DFT results

## regular Si–Si bond with an extra H near the interface of SiO$_{2}$ on Si$_{0.75}$Ge$_{0.25}$(001) strained to the silicon lattice, 1.6 Å from interface 1 on the Si$_{0.75}$Ge$_{0.25}$ side
DFT-r2SCAN results
remark: one site in one model; not checked against measurements
binding energy of H relative to an interstitial H 8.3 Å into the Si$_{0.75}$Ge$_{0.25}$, E$_{F}$ at the VBM of Si$_{0.75}$Ge$_{0.25}$ (positive = bound): 0.41 eV
energy gained by moving H from an interstitial site 8.3 Å into Si$_{0.75}$Ge$_{0.25}$ to the bound site, E$_{F}$ at the gap centre of Si$_{0.75}$Ge$_{0.25}$: 0.34 eV